Simulation summary

With r2SCAN, we obtain for the (100) facet of TaAsO5 (P4/n, no. 85) (16.6 Å thick layer) a specific surface energy of 1.29 J m⁻².